Computed values

ZrGeO4 [Cm], on the lattice of TiGeO4; DD-r2SCANH; calculated minimum direct band gap 6.790 eV
tetragonal CoIrLu2 [P4/mmm, No. 123]; DFT-LDA; total magnetic moment per atom 0.00 μB/atom
2H-gallium phosphide, under +3% shear between [1-100] and [0001]; r²SCAN; hole effective mass (harmonic mean over directions) 0.306 m0; ΔE vs. the undeformed cell 2.691 meV/atom; shear component of the stress tensor 1.414 GPa [expt.: unstrained GaP (zincblende, F-43m): hole mass = 0.5 m_e (300 K)]
monoclinic InN8Sc6Y [C2/m, No. 12], (001) plane strained biaxially by +1%; SevenNet-0 (machine-learned potential); ΔE vs. the undeformed cell 2.622 meV/atom; ⟨σ∥⟩ (tension positive) 3.431 GPa
rhombohedral C2GaInZr4 [R-3m, No. 166]; GGA-PBEsol (remark: without LO-TO splitting); highest phonon wavenumber at q = 0 (without LO–TO splitting) 578 cm-1
monoclinic Cu6Ni [C2/m, No. 12], +1.5% [010] uniaxial strain; GGA-PBEsol; atomic volume 11.2 Å3/atom
Al8Pb [I4/mmm], on the lattice of Al8Ge; DFT-LDA; calculated VBM–CBM gap 0.00 eV
tetragonal NbW7 [P4/mmm, No. 123]; BEEF-vdW; electronic density of states near the Fermi level (within about 0.2 eV) 0.375 states/eV per atom
BeTe [F-43m], +6.75% shear strain between [110] and [001]; r2SCAN+SOC; ΔE vs. the undeformed cell 16.79 meV/atom; shear component of the stress tensor 3.518 GPa
trirutile-type lithium hexafluorotitanate, (100) plane strained biaxially by +2.4%; GW (G0W0@r2SCAN) (remark: doubtful: the cell may not be fully relaxed); calculated VBM–CBM gap 8.80 eV
Cd4MgHgSe4Te2 [Pmm2], at 4.5 GPa; HSE; unit-cell parameter a 4.332 Å; cell length b 4.334 Å; c 18.08 Å; ρ 6.093 g/cm3; mean nearest-neighbour (NN) spacing 2.611 Å; minimum distance from Cd to its nearest neighbors 2.601 Å
hexagonal MoP2V [P63/mmc, No. 194]; DFT-LDA; electronic density of states near the Fermi level (within about 0.2 eV) 0.508 states/eV per atom
trigonal C4SiTa2Ti [P3m1, No. 156]; HSE; atomic volume 12.8 Å3/atom
trigonal AcCoO6Ru [P-31m, No. 162]; GGA-PBEsol; largest on-site spin moment 0.753 μB
CuGe2SSe2 [Imm2]; optB88-vdW; electronic density of states near the Fermi level (within about 0.2 eV) 0.359 states/eV per atom
orthorhombic copper germanium sulfide [Imm2, No. 44], (001) plane strained biaxially by +1%; vdW-DF3-opt1; electronic density of states near the Fermi level (within about 0.2 eV) 0.107 states/eV per atom
MgGe2ZnO4 [Pmm2]; rev-vdW-DF2 (remark: doubtful: the gap is so narrow that the bands may be crossed or inverted); calculated minimum direct band gap 0.757 eV
rhombohedral Mn2NiO6Ti [R3, No. 146]; DFT-LDA; largest on-site spin moment 3.745 μB
tetragonal CaCrMnP2 [I-4m2, No. 119]; PET-OMat-S (machine-learned potential); atomic volume 15.8 Å3/atom
Nb2Fe3 [I4/mmm]; GGA-PBEsol; total magnetic moment per atom 0.88 μB/atom
triclinic C7H8N2O2 [P-1, No. 2]; vdW-DF2 (remark: doubtful); me* 6.88 m0
monoclinic InNbO8P2 [C2/m, No. 12]; Hartree-Fock; optical transition energy (median) 16.27 eV
Sr3Tl [P4/mmm]; GGA-PBEsol (remark: without LO-TO splitting); highest phonon wavenumber at q = 0 (without LO–TO splitting) 104 cm-1
trigonal SSe5Sn2Ta [P3m1, No. 156], (0001) plane strained biaxially by -0.75%; r2SCAN+D3(BJ); unit-cell parameter a 3.663 Å; c 18.61 Å; ρ 6.492 g/cm3; mean nearest-neighbour (NN) spacing 2.634 Å; minimum distance from Sn to its nearest neighbors 2.577 Å; longest Sn–neighbour distance in the first coordination sphere 2.669 Å